First-principles data

DFT (LDA) gives orthorhombic Ti₂HfIr₂CoAlGa (space group No. 24) an electronic DOS in a window of about ±0.4 eV centered on the Fermi energy of 0.774 states/eV per atom.
DFT-r2SCAN gives the point defect V_K× in cubic K₃TeH (space group No. 221) (cell size N_atoms = 40) a mean radial displacement of the defect's first coordination shell (positive outward) of 0.102 angstrom and a max. displacement of host atoms of 0.225 angstrom.